Simulation summary

product complex of the gas-phase ligand exchange YCp3 + AlCl3 → YCp2Cl + AlCpCl2, singlet state; ωB97X-D3(BJ); Y-C internuclear distance for the bond broken in going from reactants to products 4.95 angstrom; MBO of the Y–C bond that breaks in the reaction 0.00; Al-Cl internuclear distance for the bond broken in going from reactants to products 2.30 angstrom; MBO of the Al–Cl bond that breaks in the reaction 0.64; d(Y–Cl) for the bond formed by the reaction 2.67 angstrom; Y-Cl Mayer bond order (bond formed by the reaction) 0.50